{"formula": "Al1 As2 Ga4 P3", "sg": "R3m", "case": "indium incorporated on the gallium sublattice (InGa) (site 1 of 4), substitution level 1/16", "xc": "DFT (PBEsol)", "substitution energy [eV]": 0.6}
{"formula": "IrCo5", "sg": "Cm", "xc": "hybrid DFT (HSE06)", "magnetic moment [μB per atom]": 1.8}
{"formula": "Rb2NaMnO4", "sg": "P21/m", "case": "(010) surface, 8.9 Å film", "xc": "DFT (r2SCAN)", "ionization energy [eV]": 4.1}
{"formula": "Al6 Ca1 Pd4", "sg": "P-6m2", "case": "neutral palladium-on-aluminum antisite (PdAl) (12-fold site), 33-atom simulation cell", "xc": "TM", "density of states within about 0.4 eV of the Fermi level [states/eV per atom]": 0.386}
{"formula": "Cl3 Rb1 Sn1", "sg": "P21/m", "xc": "DFT (r2SCAN)", "formation energy [eV per atom]": -1.6}
{"formula": "Au4 In3 Pd2", "sg": "C2/c", "xc": "hybrid DFT (HSE06)", "density of states within about 0.4 eV of the Fermi level [states/eV per atom]": 0.252}
{"formula": "Ag4 Ba2 Bi3 Sb1", "sg": "C222", "case": "lead incorporated on the bismuth sublattice (PbBi) (5-fold site), substitution level 1/9", "xc": "DFT (LDA)", "density of states within about 0.4 eV of the Fermi level [states/eV per atom]": 0.367}
{"formula": "Mo3 Zn1", "sg": "Pm-3n", "case": "neutral molybdenum vacancy (VMo), 32-atom simulation cell", "xc": "DFT (r2SCAN)", "mean outward shift of the defect site's first shell of neighbours [Å]": -0.003, "largest shift of a host atom [Å]": 0.069}
{"formula": "La1 Zn4(110)", "sg": "Cmcm", "case": "15.9 Å thick film", "xc": "DFT (PBEsol)", "surface energy [J/m²]": 1.1}
{"formula": "C2 Hf4 Si1", "sg": "P21/m", "case": "boron incorporated on the carbon sublattice (BC), substitution level 1/8", "xc": "DFT (PBEsol)", "density of states within about 0.4 eV of the Fermi level [states/eV per atom]": 0.424}
{"formula": "columbite TiO2", "case": "barium incorporated on the titanium sublattice (BaTi), substitution level 1/16", "xc": "DFT (PBEsol)", "substitution energy [eV]": 6.0}
{"formula": "Mg2 Pd5 Y1", "sg": "I4/mmm", "xc": "DFT (PBEsol)", "density of states within about 0.4 eV of the Fermi level [states/eV per atom]": 0.336}
{"formula": "Mg2Cd3ZnS6", "sg": "P3m1", "case": "In substituting for Cd (site 1 of 3), 1 in 12", "xc": "DFT (r2SCAN)", "substitution energy [eV]": 1.3}
{"formula": "Ga2PSb", "sg": "P1", "case": "Cd substituting for Ga (site 4 of 6), 1 in 12", "xc": "hybrid DFT (HSE06)", "computed widest gap near the Fermi level [eV]": 0.481, "computed gap between filled and empty levels [eV]": 0.000}
{"formula": "Ir2 Si2 U1(100)", "sg": "P4/nmm", "case": "8.1 Å thick film", "xc": "PBEsol+SOC", "remark": "not the ground state", "work function [eV]": 4.5}
{"formula": "Re1 Te2", "sg": "P-1", "xc": "r2SCAN+D3(BJ)", "hole mass (harmonic mean over directions) [m_e]": 0.606}
{"formula": "Cs2TeCl4Br2", "sg": "I4/mmm", "xc": "DFT (PBEsol)", "hole mass (harmonic mean over directions) [m_e]": 1.460, "shear modulus (Hill average) [GPa]": 6.17, "Young's modulus (Hill average) [GPa]": 15.57, "elastic constant C11 [GPa]": 19.76, "elastic constant C12 [GPa]": 5.43}
{"formula": "Cu6 Ni1 Zn1", "sg": "P4/mmm", "xc": "HSEsol", "density of states within about 0.4 eV of the Fermi level [states/eV per atom]": 0.255}
{"formula": "As2S2Se", "sg": "P21/c", "case": "sheet, 2 layers", "xc": "HSE06+D3", "cleavage energy [J/m²]": 0.2}
{"formula": "Cu1 In1 Pd1 Ti1", "sg": "F-43m", "case": "neutral titanium-on-copper antisite (TiCu), 32-atom simulation cell", "xc": "r2SCAN+SOC", "density of states within about 0.4 eV of the Fermi level [states/eV per atom]": 0.543}
{"formula": "Cd2 S1 Se1", "sg": "Pmmn", "xc": "hybrid DFT (HSE06)", "computed band gap [eV]": 0.7}
{"formula": "Cd1 Lu1 Ni4", "sg": "F-43m", "case": "neutral lutetium vacancy (VLu), 24-atom cell, chemical potentials of the pure elements", "xc": "DFT (r2SCAN)", "formation energy [eV]": 4.1}
{"formula": "Cd1 Cu2 Ge1 Te4", "sg": "I-42m", "case": "magnesium incorporated on the cadmium sublattice (MgCd), substitution level 1/4", "xc": "MACE-MPA-0 (machine-learned potential)", "substitution energy [eV]": -0.7}
{"formula": "Ag1 Mg6 Pt2", "sg": "P-3m1", "xc": "DFT (PBEsol)", "formation energy [eV per atom]": -0.5}